crystal & space group & case & method & remark & result \\
\hline
3C-SiC & F-43m & B on Si's site next to C on Si's site, 3C polytype, charge 0, spin 1/2, about Cs symmetry, nucleus: Si with 4 C at 1.87 to 1.91 Å, 1.91 Å from the atom with the most spin, mean of 2 alike & DD-PBE0 on HSE06 geometries & - & net spin on the atom (in its Voronoi cell) 0.009 electrons \\
monoclinic HfO$_{2}$ & #14 & defect pair of titanium at the hafnium position and lutetium at the hafnium position, charge +1, spin 1, about C1 symmetry, nucleus: Ti with 7 O at 1.82 to 2.22 Å, part of the defect, 2.08 Å from the atom with the most spin & r2SCAN on HSE06 geometries & - & net spin on the atom (in its Voronoi cell) -0.035 electrons \\
diamond cubic Si & - & defect pair of a substitutional antimony dopant and a substitutional gold dopant, charge 0, spin 1, about C3v symmetry, nucleus: Si with 3 Si at 2.33 to 2.35 Å and 1 Sb at 2.53 Å, 4.17 Å from the atom with the most spin, mean of 3 alike & r2SCAN on HSE06 geometries & the ground state is unsure & net spin on the atom (in its Voronoi cell) 0.018 electrons \\
ordered Hf$_{0.5}$Zr$_{0.5}$O$_{2}$ & #7 & defect pair of fluorine at the oxygen position and carbon at the oxygen position, polar orthorhombic phase, Hf and Zr in alternate (001) planes, charge -2, spin 1/2, on the O site with 1 Hf and 2 Zr at a mean 2.11 Å and the O site with 2 Hf and 2 Zr at a mean 2.19 Å, about C1 symmetry, nucleus: Hf with 7 O at 2.05 to 2.26 Å, 3.23 Å from the atom with the most spin & DFT-HSE06 & - & net spin on the atom (in its Voronoi cell) 0.076 electrons; net p spin on the atom (in its PAW sphere) 0.001 electrons; net d spin on the atom (in its PAW sphere) 0.061 electrons \\